Task: estimate the transition-state theory on rev-vdW-DF2//r2SCAN+rVV10 result for MoCl5 adsorbed on a full inhibitor layer of dichlorodimethylsilane (bound by SiMe2Cl2 + H* → SiC2H6Cl* + HCl; 2.8 per nm²), less one molecule per cell, on amorphous SiO2 surface with an OH density of 4.1 nm⁻² (surface cell area 1.45 nm², p = 10 Pa) (remark: not checked against measurements; one patch of a glass that a learned potential made; the slab has a lower form; with estimated vibrations).
Answer: log10 of the equilibrium fractional coverage by the intact molecule, ignoring reactions (400 °C) -9.2

Q: What does transition-state theory on rev-vdW-DF2//r2SCAN+rVV10 give for tetrakis(ethylmethylamido)hafnium adsorbed on a full inhibitor layer of butanethiol (bound by BuSH → C4H9* + S* + ½ H2; 2.7 per nm²), less one molecule per cell, on pristine W(110) (surface cell area 1.48 nm², p = 10 Pa) (remark: not checked against measurements; with estimated vibrations)?
A: The log10 of the equilibrium fractional coverage by the intact molecule, ignoring reactions (250 °C) is -7.3.